Computed values

## sodium strontium mercury bromide Na<sub>2</sub>SrHgBr<sub>6</sub> [R3]
HSE06 results
computed band gap: 3.5 eV